DFT results

| crystal | case | theory | remark | isotropic ¹¹¹Cd hyperfine coupling a [MHz] | axial ¹¹¹Cd hyperfine coupling b (A∥ = a + 2b) [MHz] |
|---|---|---|---|---|---|
| wurtzite GaN | Cd–Mn complex (CdGa–MnGa), charge +1, spin 1, about Cs symmetry, nucleus: Cd with 4 N at 2.15 to 2.28 Å, part of the defect, 3.24 Å from the atom with the most spin | DFT-HSE06 | the isotropic part lacks core polarization | -30.0 | -1.28 |